Simulation summary

Calculations on TlHPO₃ [P2₁/c, monoclinic] with r²SCAN yield a mean atomic volume of 15.3 Å³/atom.
Calculations on NbCrPt₆ [P4/mmm, tetragonal] with r²SCAN yield a mean atomic volume of 15.3 Å³/atom.